First-principles data

WMo in Cmmm, orthorhombic (at 6 GPa) was studied in WC (remark: doubtful: it includes the strain energy of another functional's geometry), where its enthalpy difference with respect to the CuPt-type structure equals -415.1 meV/atom.